Crystal; Case; Method; Remark; Result
gas-phase reaction InHCl₂ + H₂ → InH₂Cl + HCl; -; transition-state theory with Eckart tunneling on ωB97M-V//ωB97X-D3(BJ); this method missed its lab check on rates; "log10 of the reaction probability per collision (100 °C, high-pressure limit) -20.6; log10 of the reaction probability per collision (200 °C, high-pressure limit) -16.9; log10 of the reaction probability per collision (300 °C, high-pressure limit) -14.5; log10 of the reaction probability per collision (400 °C, high-pressure limit) -12.8"
gas-phase reaction SiBr₂(OCH₃)₂ + CH₃OH → SiBr(OCH₃)₃ + HBr; -; transition-state theory with Eckart tunneling on ωB97M-V//ωB97X-D3(BJ); this method missed its lab check on rates; "log10 of the reaction probability per collision (100 °C, high-pressure limit) -12.1; log10 of the reaction probability per collision (200 °C, high-pressure limit) -10.8; log10 of the reaction probability per collision (300 °C, high-pressure limit) -9.9; log10 of the reaction probability per collision (400 °C, high-pressure limit) -9.2"
gas-phase reaction Pt(CH₂CHCH₂)₂ + CH₃SH → Pt(CH₂CHCH₂)(CH₃S) + CH₃CHCH₂; -; transition-state theory with Eckart tunneling on ωB97M-V//ωB97X-D3(BJ); this method missed its lab check on rates; "log10 of the reaction probability per collision (100 °C, high-pressure limit) -7.2; log10 of the reaction probability per collision (200 °C, high-pressure limit) -6.8; log10 of the reaction probability per collision (300 °C, high-pressure limit) -6.5; log10 of the reaction probability per collision (400 °C, high-pressure limit) -6.3"
gas-phase protolysis Sc(Me-amd)Cp2 + CH3OH → Sc(CH3O)Cp2 + HMe-amd; HMe-amd: N,N'-dimethylacetamidine, Me-amd: N,N'-dimethylacetamidinate; transition-state theory with Eckart tunneling on ωB97M-V//ωB97X-D3(BJ); "this method missed its lab check on rates; overstated, as the saddle lies below the reactants"; "log10 of the reaction probability per collision (100 °C, high-pressure limit) -5.3; log10 of the reaction probability per collision (200 °C, high-pressure limit) -5.6; log10 of the reaction probability per collision (300 °C, high-pressure limit) -5.7; log10 of the reaction probability per collision (400 °C, high-pressure limit) -5.8"
gas-phase reaction Ir(OH)₂F₄ + H₂O → Ir(OH)₃F₃ + HF; -; transition-state theory with Eckart tunneling on ωB97M-V//ωB97X-D3(BJ); "this method missed its lab check on rates; strong spin-orbit coupling is left out"; "log10 of the reaction probability per collision (100 °C, high-pressure limit) -22.3; log10 of the reaction probability per collision (200 °C, high-pressure limit) -18.4; log10 of the reaction probability per collision (300 °C, high-pressure limit) -15.8; log10 of the reaction probability per collision (400 °C, high-pressure limit) -13.9"
the gas-phase abstraction WOF4 + GeH3 → WOF3 + GeH3F; -; transition-state theory with Eckart tunneling on ωB97M-V//ωB97X-D3(BJ); "not checked against measurements; strong spin-orbit coupling is left out"; "log10 of the reaction probability per collision (100 °C, high-pressure limit) -7.2; log10 of the reaction probability per collision (200 °C, high-pressure limit) -6.4; log10 of the reaction probability per collision (300 °C, high-pressure limit) -5.9; log10 of the reaction probability per collision (400 °C, high-pressure limit) -5.5"
gas-phase ligand exchange Ni(Me-amd)2 + SiH2Cl2 → Ni(Me-amd)Cl + SiH2ClN(C(CH3)(NCH3))(CH3); Me-amd: N,N'-dimethylacetamidinate; transition-state theory with Eckart tunneling on ωB97M-V//ωB97X-D3(BJ); "not checked against measurements; spin-contaminated; part of the path wasn't followed, so the barrier may be higher; needs a change of spin, so may be far slower; overstated, as the saddle lies below the reactants"; "log10 of the reaction probability per collision (100 °C, singlet path, high-pressure limit) -2.3; log10 of the reaction probability per collision (200 °C, singlet path, high-pressure limit) -3.1; log10 of the reaction probability per collision (300 °C, singlet path, high-pressure limit) -3.6; log10 of the reaction probability per collision (400 °C, singlet path, high-pressure limit) -3.9"
gas-phase reaction Pt(CH₃)₂(CO)₂ + CH₃CH₂OH → Pt(CH₃CH₂O)(CH₃)(CO)₂ + CH₄; -; transition-state theory with Eckart tunneling on ωB97M-V//ωB97X-D3(BJ); this method missed its lab check on rates; "log10 of the reaction probability per collision (100 °C, high-pressure limit) -28.3; log10 of the reaction probability per collision (200 °C, high-pressure limit) -23.8; log10 of the reaction probability per collision (300 °C, high-pressure limit) -20.7; log10 of the reaction probability per collision (400 °C, high-pressure limit) -18.5"